the gas-phase oxidative addition WCp2 + NH3 → WH(NH2)Cp2
functional: PW6B95-D3(BJ)//ωB97X-D3(BJ)
remark: the same calculation in ωB97M-V missed its lab check on transition metals' reaction enthalpies; strong spin-orbit coupling is left out
298 K reaction enthalpy: -112.0 kJ mol⁻¹